{"formula": "Nb₂FeC", "sg": "R-3m, rhombohedral", "xc": "PBEsol", "calculated band gap [eV]": 0.0}
{"formula": "Al2MoBO6", "sg": "Pnma", "xc": "r2SCAN+U", "calculated band gap [eV]": 4.2}